Computed values

When TaNbP₂ (space group C2) (Imm2 order) is calculated with WC (remark: doubtful: it includes the strain energy of another functional's geometry), the E_rel (reference: Pc ordering, 38% unlike pairs) is -0.635 meV atom⁻¹.